[r²SCAN] ZrAl3-type Pd3Tl (space group I4/mmm): bulk resistivity times mean free path along the axis where the product is largest = 43.3 ×10⁻¹⁶ Ω m²
[r²SCAN] BaMgNiGa2 (space group P4/mmm): bulk resistivity times mean free path along the axis where the product is largest = 36.5 ×10⁻¹⁶ Ω m²
[r²SCAN] NbFeRuPt (space group Pmmm): bulk resistivity times mean free path along the axis where the product is largest = 12.5 ×10⁻¹⁶ Ω m², degree of transport spin polarisation = -46 %
[r²SCAN] orthorhombic ScAlGe (space group Pnma): bulk resistivity times mean free path along the axis where the product is largest = 36.3 ×10⁻¹⁶ Ω m²